Task: estimate the r2SCAN meta-GGA result for B segregated at the Σ9 (221)[1-10] symmetric tilt grain boundary in bcc W (one segregated atom for every 0.90 nm² of boundary) (remark: this method missed its lab check).
Answer: lowest segregation energy, referenced to an interstitial site in bulk W (negative values favour segregation) -3.47 eV

Task: estimate the r2SCAN meta-GGA result for H at the coincidence-site interface joining W(001) to TiN(001) (solute on an W site, 1.5 Å from the interface, 0.80 nm²/solute, 8:9 matched surface cells, rotated 45°, TiN strained by -0.2%/-0.2%) (remark: not checked against measurements; an idealized interface, with no sites tried inside the TiN; the solute relaxes over 1 Å off that site).
Answer: solute binding energy relative to an interstitial site in bulk W, negative if bound -1.13 eV